Computed values

1. gas-phase reaction ScCl3(py) → ScCl3 + pyridine, py: pyridine: PBE0-D3(BJ) d_reactant(Sc-N), leaving ligand 2.229 Å, total bond order to the leaving ligand (Wiberg-Mayer analysis) 0.41, reciprocal of the compliance constant of the bond that breaks 121 N/m, net Bader charge on the leaving group in the reactant 0.10 e, ΔE_elec for dissociation into unrelaxed fragments 182 kJ mol⁻¹
2. gas-phase reaction Sc(acnac)3 → Sc(acnac)2 + acnac, acnac: 4-methylamino-3-penten-2-onato: PBE0-D3(BJ) d_reactant(Sc-N), leaving ligand 2.257 Å, d_reactant(Sc-O), leaving ligand 2.075 Å, total bond order to the leaving ligand (Wiberg-Mayer analysis) 0.81, net Bader charge on the leaving group in the reactant -0.73 e, ΔE_elec for dissociation into unrelaxed fragments 578 kJ mol⁻¹